DFT results

LaNaO$_{12}$Sr$_{2}$Ti$_{4}$ (P-42m, #111) (biaxial ε$_{∥}$ = +1.6%, (001) plane) was studied in revPBE+U, where its volume equals 12.6 Å³ per atom.

the scandium aluminum gallium nitride Sc$_{4}$AlGaN$_{6}$ (C2/m, #12) was studied in DFT (PBE), where its hole mass (harmonic mean over directions) equals 0.540 m_e, its shear modulus (Hill average) equals 125.8 GPa, its Young's modulus (Hill average) equals 313.4 GPa, its Poisson's ratio (Hill average) equals 0.246 and its longitudinal speed of sound in a polycrystal equals 8.943 km/s.

ordered Ga$_{0.5}$Al$_{0.5}$N (C2, #5) was studied in RPBE, where its mean electron mass equals 0.25 electron masses.

ilmenite-type potassium metaantimonate was studied in DFT (PBEsol), where its computed band gap equals 2.54 eV.